{"compound": "an isolated pair of neutral B and Re atoms", "system": "lowest electronic state found, the interaction energy over the bare nuclei's repulsion", "method": "scalar-relativistic r2SCAN", "remark": "not checked against measurements; lacks spin-orbit coupling, which matters here", "screening function at r = 1.3 Å": 0.00122, "screening function at r = 1.4 Å": 0.000257, "screening function at r = 1.5 Å": -0.000415, "screening function at r = 1.6 Å": -0.000861}
{"compound": "an isolated pair of neutral Sb atoms", "system": "lowest electronic state found, the interaction energy over the bare nuclei's repulsion", "method": "scalar-relativistic r2SCAN", "remark": "not checked against measurements", "screening function at r = 1.4 Å": 0.00203, "screening function at r = 1.5 Å": 0.00143, "screening function at r = 1.6 Å": 0.000990, "screening function at r = 1.8 Å": 0.000404, "screening function at r = 2 Å": 7.26e-05, "screening function at r = 2.2 Å": -9.99e-05}